Calculated properties

gallium(II) sulfide, isolated sheet / HSE06@PBE / electron affinity 3.45 eV
boron arsenide, isolated sheet / GGA-PBE / electron affinity 4.16 eV